Calculations on S on O's site next to Sn on Si's site in alpha-quartz SiO2 (P3221) (net spin 1 μB at charge +1 and 0 μB at charge 0) with HSE06 (remark: such energies were too low in their lab check) yield a vertical emission energy for recombination of a conduction band electron with the defect in charge state +1 of 5.26 eV, a vertical electron photoionization energy of the defect in charge state 0 of 7.49 eV, a vertical emission energy for recombination of a valence band hole with the defect in charge state 0 of 0.33 eV and a vertical valence-band-to-defect transition energy, initial charge +1 of 2.56 eV.
With DD-r2SCAN, we obtain for Ni on the Mg site (NiMg) in periclase (magnesium oxide) (overall spin moment 1 μB when the defect charge is +1, 2 μB when it is 0) (remark: such values missed their lab check) a vertical emission energy for recombination of a conduction band electron with the defect in charge state +1 of 5.51 eV, a vertical electron photoionization energy of the defect in charge state 0 of 8.45 eV, a vertical emission energy for recombination of a valence band hole with the defect in charge state 0 of 0.17 eV and a vertical valence-band-to-defect transition energy, initial charge +1 of 3.11 eV.
Calculations on a vacancy–O defect pair (VC–OC) in 4H-silicon carbide (P6$_{3}$mc, no. 186) (C_h–C_k site pair, M(q = +1) = 1 μ_B, M(q = 0) = 0 μ_B) with HISS (remark: such values missed their lab check) yield a vertical emission energy for recombination of a conduction band electron with the defect in charge state +1 of 1.05 eV, a vertical electron photoionization energy of the defect in charge state 0 of 2.21 eV, a vertical emission energy for recombination of a valence band hole with the defect in charge state 0 of 1.47 eV and a vertical valence-band-to-defect transition energy, initial charge +1 of 2.63 eV.
With DD-r2SCAN, we obtain for a vacancy of Ge in rutile GeO2 (P42/mnm) (net spin 2 μB at charge -2 and 1 μB at charge -3) (remark: such values missed their lab check) a vertical emission energy for recombination of a conduction band electron with the defect in charge state -2 of 0.85 eV, a vertical electron photoionization energy of the defect in charge state -3 of 3.86 eV, a vertical emission energy for recombination of a valence band hole with the defect in charge state -3 of 1.14 eV and a vertical valence-band-to-defect transition energy, initial charge -2 of 4.15 eV.